First-principles data

## cubic erbium aluminum fluoride (ErAlF6) (space group #225)
G₀W₀@r2SCAN results
remark: 4f levels left out
calculated band gap by G0W0: 12.30 eV

## cubic In2Ge2O7
G₀W₀@r2SCAN results
calculated band gap by G0W0: 3.50 eV
measured: In2Ge2O7 (C2/m): band gap 4.43 eV

## monoclinic potassium aluminum fluoride (KAlF4) (space group #11), atoms: as cut
G₀W₀@r2SCAN results
calculated band gap by G0W0: 12.42 eV

## tetragonal sodium mercury oxide (Na2HgO2) (space group #139)
G₀W₀@r2SCAN results
calculated band gap by G0W0: 3.43 eV

## yavapaiite-type BaGeP2O8
G₀W₀@r2SCAN results
calculated band gap by G0W0: 8.00 eV

## monoclinic calcium bismuth oxide (CaBi3O6) (space group #15), atoms: as cut
G₀W₀@r2SCAN results
calculated band gap by G0W0: 2.22 eV

## Cd2V2O7 (space group C2/m)
G₀W₀@r2SCAN results
calculated band gap by G0W0: 4.35 eV

## triclinic Sn2Si2O7 (space group #2)
G₀W₀@r2SCAN results
calculated band gap by G0W0: 5.12 eV

## pyrochlore Y2Ge2O7 (space group #227)
G₀W₀@r2SCAN results
calculated band gap by G0W0: 5.83 eV

## Bi3O2S3 (space group I4/mmm)
G₀W₀@r2SCAN results
calculated band gap by G0W0: 0.96 eV

## Cd5OS4 (space group I-4m2), atoms: as cut
G₀W₀@r2SCAN results
calculated band gap by G0W0: 1.93 eV

## rhombohedral barium strontium oxide (Ba3Sr4O7) (space group #166), atoms: as cut
G₀W₀@r2SCAN results
calculated band gap by G0W0: 4.69 eV